Computed values

Within mBEEF, LaLiRhSb [F-43m, No. 216] is found to have a mean atomic volume of 19 Å³/atom. Within DFT-r2SCAN, ordered Sc0.875In0.125N [P4/mmm, No. 123] is found to have a mean atomic volume of 12 Å³/atom. GePdS4 [P2/m, No. 10] (pressurized to 8 GPa) was studied in vdW-DF-C09, where its mean atomic volume equals 17 Å³/atom. Within r2SCAN+D3(BJ), AuO6ScSr2 [Fm-3m, No. 225] is found to have a mean atomic volume of 13 Å³/atom. AlOY3 [Pm-3m, No. 221] was studied in DFT-PBEsol, where its mean atomic volume equals 20 Å³/atom. Within PET-MAD-S 1.6 (machine-learned potential), ordered Al0.5In1.5SSe2 [Cm, No. 8] is found to have a mean atomic volume of 32 Å³/atom. RuCuZn2 [P4/mmm] was studied in DFT (LDA), where its mean atomic volume equals 12 Å³/atom. Within DFT-PBEsol, ordered Ta1.5Nb0.5Ru [Amm2, No. 38] is found to have a mean atomic volume of 16 Å³/atom.